- amorphous InGaZnO4 of low density (5.24 g/cm³), O atom (bonded to 2 Ga and 1 Zn; 1.83 Å from the defect) at interstitial H (charge +1; as a hydroxyl; nearest metals In at 2.6 Å, Zn at 2.6 Å, Ga at 2.7 Å, In at 2.8 Å and Zn at 2.8 Å): HSE06 on r²SCAN geometries (remark: such values missed their lab check; a learned potential made the glass) ¹⁷O quadrupolar coupling constant C_Q 3.59 MHz
- amorphous In-Ga-Zn oxide (In:Ga:Zn = 4:1:1), O atom (bonded to 3 In and 1 Zn at 2.14 to 2.19 Å) (the higher in coupling of 2 such), defect-free, quenched sample 2: HSE06 on r²SCAN geometries (remark: such values missed their lab check; a learned potential made the glass) ¹⁷O quadrupolar coupling constant C_Q 3.51 MHz